Calculated properties

Crystal, Space group, System, Functional, Result
Cs4PbCl6, R-3c, (11-20) surface, the study of adsorption in HSE06 (starting from r²SCAN+rVV10's structures), energy of adsorption of CO from the Heyd–Scuseria–Ernzerhof (HSE06) functional -0.08 eV
(010)-oriented ZrIrSi surface, No. 62, slab: large, the study of adsorption in BEEF-vdW (on RPBE's structures), BEEF-vdW ensemble uncertainty in the H adsorption energy 0.08 eV
CsAsSe3, No. 4, -, r2SCAN, formation energy from the elements -0.62 eV per atom
CoAl6, No. 15, -, r2SCAN, formation energy from the elements -0.17 eV per atom
Ruddlesden–Popper Sr3Ti2O7, I4/mmm, -, derived from a search for surface states (r²SCAN), surface-to-bulk band gap ratio (semilocal DFT) 95 %
Pd5Au2Ga, I4/mmm, (116) surface, r2SCAN, γ_surf 1.39 J/m²
Ag2CdSiSeS3, No. 8, -, an optimally tuned hybrid with spin-orbit coupling, theoretical band gap Eg 2.26 eV
Ba2PN3, No. 64, -, r2SCAN, shear elastic modulus 40 GPa; Young's modulus 105 GPa